When Al_Hf–V_O complex at the 180° (010) domain wall in orthorhombic Pca2_1 HfO2 (with the tetragonal pattern reversed and the polar layers in register, which is locally Pbca, charge +1, defect at (0, 0, 0) and (-0.25, -0.25, -0.25) of the non-polar parent's cell, 3-fold O site, one defect per 53 Å² of wall) is calculated with r2SCAN+rVV10 (remark: the defect changes its form as the wall passes), the shortest bond length of Al at its most favourable position at the domain wall is 1.83 Å, the Q_B(Al), lowest-energy site at the wall is 2.59 e, the shortest aluminum bond in the energetically preferred domain is 1.83 Å and the QTAIM (Bader) net charge of Al in its favored domain is 2.59 e.